DFT results

compound; symmetry; system; theory; result
cadmium mercury zinc selenide Cd2Hg2ZnSe5; Cm; +0.75% biaxial strain in the (001) plane; PET-OMAD-S (machine-learned potential); "energy relative to the unstrained cell 0.560 meV/atom; mean in-plane stress, positive in tension 0.436 GPa"
BaSiN2; I-42d; +0.8% biaxial strain in the (110) plane; DFT-r2SCAN; "energy relative to the unstrained cell 0.909 meV/atom; mean in-plane stress, positive in tension 1.248 GPa"
rocksalt GaN; -; -2% biaxial strain in the (111) plane; DFT (LDA); "energy relative to the unstrained cell 15.81 meV/atom; mean in-plane stress, positive in tension -13.94 GPa"
ScAlN2; I41/amd; -4.5% biaxial strain in the (110) plane, other dimensions held; DFT-PBEsol; "energy relative to the unstrained cell 85.41 meV/atom; mean in-plane stress, positive in tension -33.75 GPa"
α-PbO; P4/nmm; +3% biaxial strain in the (110) plane, other dimensions held; r²SCAN+rVV10; "energy relative to the unstrained cell 10.25 meV/atom; mean in-plane stress, positive in tension 2.564 GPa"
MgSiO3; C2/m; +2.4% biaxial strain in the (001) plane, other dimensions held; PET-OMAD-S+D3(BJ) (machine-learned potential); "energy relative to the unstrained cell 11.77 meV/atom; mean in-plane stress, positive in tension 7.499 GPa"
AuAgCl6; R-3; -1.5% biaxial strain in the (0001) plane, other dimensions held; PBEsol+D3(BJ)-ATM; "energy relative to the unstrained cell 1.822 meV/atom; mean in-plane stress, positive in tension -0.935 GPa"
Rb2TeO3; P321; +1.5% biaxial strain in the (0001) plane, other dimensions held; r²SCAN-L; "energy relative to the unstrained cell 1.604 meV/atom; mean in-plane stress, positive in tension 0.999 GPa"
lanthanum yttrium copper sulfide LaYCu2S4; P-3m1; +1.5% biaxial strain in the (11-20) plane; WC; "energy relative to the unstrained cell 3.941 meV/atom; mean in-plane stress, positive in tension 1.637 GPa"
Mg2Zn2S3Se; P3m1; +1% uniaxial strain along [11-20]; DFT-r2SCAN; "energy relative to the unstrained cell 0.472 meV/atom; uniaxial stress, positive in tension 0.685 GPa"
GeSi2; Imma; +1% uniaxial strain along [010], other dimensions held; DFT-r2SCAN; "energy relative to the unstrained cell 1.115 meV/atom; uniaxial stress, positive in tension 1.803 GPa"
lead cadmium tin sulfide Pb2CdSn2S5; R-3m; -0.75% biaxial strain in the (0001) plane; WC; "energy relative to the unstrained cell 0.783 meV/atom; mean in-plane stress, positive in tension -0.686 GPa"
yttrium scandium indium nitride YSc2InN4; Pmmm; +2.25% biaxial strain in the (010) plane, other dimensions held; PET-OMat-S (machine-learned potential); "energy relative to the unstrained cell 15.40 meV/atom; mean in-plane stress, positive in tension 8.130 GPa"
wurtzite-kesterite Cu2ZnSiS4; -; -1.5% biaxial strain in the (001) plane; DFT-r2SCAN; "energy relative to the unstrained cell 4.061 meV/atom; mean in-plane stress, positive in tension -2.432 GPa"
Sn2PtS3Se3; Cm; -1% biaxial strain in the (001) plane; rVV10; "energy relative to the unstrained cell 1.899 meV/atom; mean in-plane stress, positive in tension -1.303 GPa"
KNa2POS3; Cm; +4.5% biaxial strain in the (001) plane; DFT-r2SCAN; "energy relative to the unstrained cell 5.116 meV/atom; mean in-plane stress, positive in tension 0.705 GPa"